Task: estimate the r2SCAN result for monoclinic Lu2O3 (space group C2/m).
Answer: calculated band gap 4.50 eV
In the lab, Lu2O3 (cubic, Ia-3) shows a band gap of 5.8 eV.

Task: estimate the G0W0 from r²SCAN result for YAl(BO3)2 (space group R-3).
Answer: calculated band gap by G0W0 8.81 eV

Q: What does r2SCAN give for GdAlO3 perovskite (space group Pnma)?
A: The formation energy is -3.58 eV per atom.
When it is measured, the formation enthalpy is -1785 kJ/mol (perovskite, 298 K).

Q: What does r2SCAN give for the ordered Mg0.5Zn0.5Se2 (0 1 0) surface (space group #14)?
A: The surface energy is 0.30 J/m².

Q: What does r2SCAN give for the (010) surface of GaAs3O9 (space group P21/c) (remark: perhaps lowered by a distortion)?
A: The surface energy is 0.76 J/m².

Q: What does r2SCAN give for BaTa8Se5 (space group #65)?
A: The bulk modulus is 60 GPa.

Task: estimate the r2SCAN result for CsTiW3Si8N16 (space group #187).
Answer: shear modulus 50 GPa and Young's modulus 129 GPa

Task: estimate the r2SCAN result for CaGd7Al7SiO24 (space group #1).
Answer: density 7.07 g/cm³, energy above competing phases 25 meV/atom and cohesive energy 6.73 eV/atom

Q: What does r2SCAN give for Sr2ScV2O9 (space group #11) (remark: the magnetic order is undecided)?
A: The largest atomic moment is 0.75 μB, the magnetisation is 0.06 T and the lead of parallel spins over the best other order is 0.0 meV per magnetic atom.

Q: What does r2SCAN give for Fe12Rh16Ga3 (space group Fm-3m)?
A: The bulk modulus is 209 GPa.

Q: What does r²SCAN+rVV10 give for Hf3Ru4Bi (space group #229)?
A: The density is 14.11 g/cm³, the cohesive energy is 6.68 eV/atom and the states at Fermi level is 0.49 per eV per atom.

Task: estimate the r²SCAN+rVV10 result for 2H-MoTe2 (space group #194).
Answer: magnetic moment 0.00 μB per atom

Task: estimate the r2SCAN result for a helium interstitial (He_i) in Hf5Ge3 (space group #193).
Answer: change of the cell's net moment with one He atom added 0.00 μB

Q: What does r2SCAN give for the (NH4)6Rb3TlMg9RuF30 (0 1 -1) surface (space group #1) (remark: perhaps lowered by a distortion)?
A: The surface energy is 0.70 J/m².

Task: estimate the HSE06 result for Cu2WTe4 (space group #50).
Answer: calculated least direct gap 1.18 eV and calculated band gap with spin-orbit coupling 0.94 eV

Task: estimate the r2SCAN result for the Ti2Co3Si (10-10) surface (space group #194).
Answer: work function 4.44 eV